{"formula": "free pair of neutral sodium and rubidium atoms", "case": "lowest electronic state found, spin-unrestricted", "xc": "scalar-relativistic r2SCAN", "expectation value of S² (0.5 Å apart)": 1.00, "expectation value of S² (0.6 Å apart)": 1.00, "expectation value of S² (0.7 Å apart)": 2.00, "expectation value of S² (0.8 Å apart)": 2.00, "expectation value of S² (0.9 Å apart)": 0.00, "expectation value of S² (1 Å apart)": 0.00}
{"formula": "an isolated pair of neutral Ne and Ni atoms", "case": "lowest electronic state found, spin-unrestricted", "xc": "scalar-relativistic r2SCAN", "expectation value of S² (1.6 Å apart)": 2.02, "expectation value of S² (1.8 Å apart)": 2.01, "expectation value of S² (2 Å apart)": 2.01, "expectation value of S² (2.2 Å apart)": 2.01, "expectation value of S² (2.4 Å apart)": 2.01, "expectation value of S² (2.6 Å apart)": 2.01}
{"formula": "free pair of neutral nickel and rhenium atoms", "case": "lowest electronic state found, spin-unrestricted", "xc": "scalar-relativistic r2SCAN", "expectation value of S² (0.35 Å apart)": 0.76, "expectation value of S² (0.4 Å apart)": 0.75, "expectation value of S² (0.45 Å apart)": 0.76, "expectation value of S² (0.5 Å apart)": 3.76, "expectation value of S² (0.6 Å apart)": 3.76, "expectation value of S² (0.7 Å apart)": 3.81}
{"formula": "free pair of neutral sodium and platinum atoms", "case": "lowest electronic state found, spin-unrestricted", "xc": "scalar-relativistic r2SCAN", "expectation value of S² (1.2 Å apart)": 0.75, "expectation value of S² (1.3 Å apart)": 0.75, "expectation value of S² (1.4 Å apart)": 0.75, "expectation value of S² (1.5 Å apart)": 0.75, "expectation value of S² (1.6 Å apart)": 0.75, "expectation value of S² (1.8 Å apart)": 0.75}
{"formula": "free pair of neutral tin and thallium atoms", "case": "lowest electronic state found, spin-unrestricted", "xc": "scalar-relativistic r2SCAN", "expectation value of S² (0.4 Å apart)": 0.77, "expectation value of S² (0.45 Å apart)": 0.76, "expectation value of S² (0.5 Å apart)": 0.75, "expectation value of S² (0.6 Å apart)": 1.77, "expectation value of S² (0.7 Å apart)": 0.76, "expectation value of S² (0.8 Å apart)": 0.75}
{"formula": "free pair of neutral yttrium and lanthanum atoms", "case": "lowest electronic state found, spin-unrestricted", "xc": "scalar-relativistic r2SCAN", "expectation value of S² (1.4 Å apart)": 6.01, "expectation value of S² (1.5 Å apart)": 6.01, "expectation value of S² (1.6 Å apart)": 6.01, "expectation value of S² (1.8 Å apart)": 6.01, "expectation value of S² (2 Å apart)": 0.00, "expectation value of S² (2.2 Å apart)": 0.00}
{"formula": "free pair of neutral arsenic and iridium atoms", "case": "lowest electronic state found, spin-unrestricted", "xc": "scalar-relativistic r2SCAN", "expectation value of S² (0.35 Å apart)": 2.01, "expectation value of S² (0.4 Å apart)": 2.01, "expectation value of S² (0.45 Å apart)": 2.04, "expectation value of S² (0.5 Å apart)": 2.02, "expectation value of S² (0.6 Å apart)": 2.01, "expectation value of S² (0.7 Å apart)": 2.01}
{"formula": "neutral Cl atom interacting with a second neutral Cl atom in vacuum", "case": "lowest electronic state found, spin-unrestricted", "xc": "scalar-relativistic r2SCAN", "expectation value of S² (1.6 Å apart)": 0.00, "expectation value of S² (1.8 Å apart)": 0.00, "expectation value of S² (2 Å apart)": 0.00}
{"formula": "free pair of neutral argon and lutetium atoms", "case": "lowest electronic state found, spin-unrestricted", "xc": "scalar-relativistic r2SCAN", "expectation value of S² (2.2 Å apart)": 0.84, "expectation value of S² (2.4 Å apart)": 0.85, "expectation value of S² (2.6 Å apart)": 0.91, "expectation value of S² (2.8 Å apart)": 0.90, "expectation value of S² (3 Å apart)": 0.90, "expectation value of S² (3.25 Å apart)": 0.89}
{"formula": "free pair of neutral nickel and gallium atoms", "case": "lowest electronic state found, spin-unrestricted", "xc": "scalar-relativistic r2SCAN", "expectation value of S² (0.6 Å apart)": 0.75, "expectation value of S² (0.7 Å apart)": 3.76, "expectation value of S² (0.8 Å apart)": 3.75, "expectation value of S² (0.9 Å apart)": 3.76, "expectation value of S² (1 Å apart)": 3.77, "expectation value of S² (1.1 Å apart)": 1.05}
{"formula": "an isolated pair of neutral Hf and Bi atoms", "case": "lowest electronic state found, spin-unrestricted", "xc": "scalar-relativistic r2SCAN", "expectation value of S² (0.45 Å apart)": 0.75, "expectation value of S² (0.5 Å apart)": 0.75, "expectation value of S² (0.6 Å apart)": 0.76, "expectation value of S² (0.7 Å apart)": 0.75, "expectation value of S² (0.8 Å apart)": 0.75, "expectation value of S² (0.9 Å apart)": 0.75}
{"formula": "an isolated pair of neutral Ge and Ta atoms", "case": "lowest electronic state found, spin-unrestricted", "xc": "scalar-relativistic r2SCAN", "expectation value of S² (0.35 Å apart)": 0.76, "expectation value of S² (0.4 Å apart)": 0.76, "expectation value of S² (0.45 Å apart)": 0.75, "expectation value of S² (0.5 Å apart)": 0.76, "expectation value of S² (0.6 Å apart)": 0.76, "expectation value of S² (0.7 Å apart)": 0.75}
{"formula": "free pair of neutral oxygen and arsenic atoms", "case": "lowest electronic state found, spin-unrestricted", "xc": "scalar-relativistic r2SCAN", "expectation value of S² (0.45 Å apart)": 3.75, "expectation value of S² (0.5 Å apart)": 3.75, "expectation value of S² (0.6 Å apart)": 0.76, "expectation value of S² (0.7 Å apart)": 3.75, "expectation value of S² (0.8 Å apart)": 0.76, "expectation value of S² (0.9 Å apart)": 0.76}
{"formula": "free pair of neutral beryllium and argon atoms", "case": "lowest electronic state found, spin-unrestricted", "xc": "scalar-relativistic r2SCAN", "expectation value of S² (0.3 Å apart)": 2.00, "expectation value of S² (0.35 Å apart)": 2.00, "expectation value of S² (0.4 Å apart)": 2.00, "expectation value of S² (0.45 Å apart)": 2.00, "expectation value of S² (0.5 Å apart)": 2.00, "expectation value of S² (0.6 Å apart)": 2.01}
{"formula": "an isolated pair of neutral Be and La atoms", "case": "lowest electronic state found, spin-unrestricted", "xc": "scalar-relativistic r2SCAN", "expectation value of S² (1.5 Å apart)": 0.78, "expectation value of S² (1.6 Å apart)": 0.79, "expectation value of S² (1.8 Å apart)": 1.09, "expectation value of S² (2 Å apart)": 3.99, "expectation value of S² (2.2 Å apart)": 3.98, "expectation value of S² (2.4 Å apart)": 3.91}
{"formula": "free pair of neutral lanthanum and osmium atoms", "case": "lowest electronic state found, spin-unrestricted", "xc": "scalar-relativistic r2SCAN", "expectation value of S² (0.9 Å apart)": 0.78, "expectation value of S² (1 Å apart)": 0.76, "expectation value of S² (1.1 Å apart)": 0.76, "expectation value of S² (1.2 Å apart)": 0.76, "expectation value of S² (1.3 Å apart)": 0.75, "expectation value of S² (1.4 Å apart)": 0.75}
{"formula": "an isolated pair of neutral Ne and Zn atoms", "case": "lowest electronic state found, spin-unrestricted", "xc": "scalar-relativistic r2SCAN", "expectation value of S² (0.15 Å apart)": 2.00, "expectation value of S² (0.2 Å apart)": 2.00, "expectation value of S² (0.25 Å apart)": 2.01, "expectation value of S² (0.3 Å apart)": 0.00, "expectation value of S² (0.35 Å apart)": 0.00, "expectation value of S² (0.4 Å apart)": 0.00}
{"formula": "an isolated pair of neutral S and Cl atoms", "case": "lowest electronic state found, spin-unrestricted", "xc": "scalar-relativistic r2SCAN", "expectation value of S² (1 Å apart)": 0.76, "expectation value of S² (1.1 Å apart)": 0.76, "expectation value of S² (1.2 Å apart)": 0.76, "expectation value of S² (1.3 Å apart)": 0.76, "expectation value of S² (1.4 Å apart)": 0.76, "expectation value of S² (1.5 Å apart)": 0.76}
{"formula": "free pair of neutral sulfur and iridium atoms", "case": "lowest electronic state found, spin-unrestricted", "xc": "scalar-relativistic r2SCAN", "expectation value of S² (0.3 Å apart)": 0.76, "expectation value of S² (0.35 Å apart)": 0.76, "expectation value of S² (0.4 Å apart)": 0.76, "expectation value of S² (0.45 Å apart)": 0.76, "expectation value of S² (0.5 Å apart)": 0.76, "expectation value of S² (0.6 Å apart)": 0.76}
{"formula": "an isolated pair of neutral Ar and Tl atoms", "case": "lowest electronic state found, spin-unrestricted", "xc": "scalar-relativistic r2SCAN", "expectation value of S² (0.7 Å apart)": 0.76, "expectation value of S² (0.8 Å apart)": 0.76, "expectation value of S² (0.9 Å apart)": 0.76, "expectation value of S² (1 Å apart)": 0.76, "expectation value of S² (1.1 Å apart)": 0.76, "expectation value of S² (1.2 Å apart)": 0.76}
{"formula": "an isolated pair of neutral S and Tc atoms", "case": "lowest electronic state found, spin-unrestricted", "xc": "scalar-relativistic r2SCAN", "expectation value of S² (0.6 Å apart)": 3.75, "expectation value of S² (0.7 Å apart)": 0.75, "expectation value of S² (0.8 Å apart)": 3.76, "expectation value of S² (0.9 Å apart)": 3.76, "expectation value of S² (1 Å apart)": 0.76, "expectation value of S² (1.1 Å apart)": 0.77}
{"formula": "free pair of neutral iodine and osmium atoms", "case": "lowest electronic state found, spin-unrestricted", "xc": "scalar-relativistic r2SCAN", "expectation value of S² (0.4 Å apart)": 0.76, "expectation value of S² (0.45 Å apart)": 0.75, "expectation value of S² (0.5 Å apart)": 0.75, "expectation value of S² (0.6 Å apart)": 1.15, "expectation value of S² (0.7 Å apart)": 0.78, "expectation value of S² (0.8 Å apart)": 0.76}
{"formula": "an isolated pair of neutral V and La atoms", "case": "lowest electronic state found, spin-unrestricted", "xc": "scalar-relativistic r2SCAN", "expectation value of S² (0.3 Å apart)": 0.00, "expectation value of S² (0.35 Å apart)": 0.00, "expectation value of S² (0.4 Å apart)": 6.01, "expectation value of S² (0.45 Å apart)": 0.00, "expectation value of S² (0.5 Å apart)": 0.00, "expectation value of S² (0.6 Å apart)": 0.00}
{"formula": "an isolated pair of neutral Sr and Bi atoms", "case": "lowest electronic state found, spin-unrestricted", "xc": "scalar-relativistic r2SCAN", "expectation value of S² (0.35 Å apart)": 0.75, "expectation value of S² (0.4 Å apart)": 3.77, "expectation value of S² (0.45 Å apart)": 8.76, "expectation value of S² (0.5 Å apart)": 9.65, "expectation value of S² (0.6 Å apart)": 3.77, "expectation value of S² (0.7 Å apart)": 0.75}